Computed values

Calculations on gaseous SbCl3(NHMe2)⁻ (doublet, anion of: trichloro(dimethylamine)antimony) with ωB97X-D3(BJ) yield a zero-point energy E_ZP of 2.640 eV.
Calculations on gaseous Pt(CO)3(SMe2)⁺ (doublet, cation of: tricarbonyl(dimethyl sulfide)platinum) with ωB97X-D3(BJ) yield a zero-point energy E_ZP of 2.764 eV.
Calculations on gaseous CoCp(PMe3)⁻ (doublet, anion of: (cyclopentadienyl)(trimethylphosphine)cobalt) with ωB97X-D3(BJ) (remark: more diffuse functions might bind the anion more; the ion is at best metastable) yield a zero-point energy E_ZP of 5.341 eV.
Calculations on gaseous BCl2(hfac)⁺ (doublet, cation of: dichloro(hexafluoroacetylacetonato)borane) with ωB97X-D3(BJ) yield a zero-point energy E_ZP of 2.076 eV.
With ωB97X-D3(BJ), we obtain for gaseous Cr(CO)4(NCMe)⁻ (doublet, rearranged, anion of: (acetonitrile)tetracarbonylchromium) a zero-point energy E_ZP of 2.185 eV.
With ωB97X-D3(BJ), we obtain for gaseous Cr(CO)5(NH3) (name: amminepentacarbonylchromium) a zero-point energy E_ZP of 2.224 eV.
With ωB97X-D3(BJ), we obtain for gaseous TiCl3(hmds) (name: (bis(trimethylsilyl)amido)trichlorotitanium) a zero-point energy E_ZP of 6.434 eV.
Calculations on gaseous LaCl3(NMe3) (name: trichloro(trimethylamine)lanthanum) with ωB97X-D3(BJ) yield a zero-point energy E_ZP of 3.432 eV.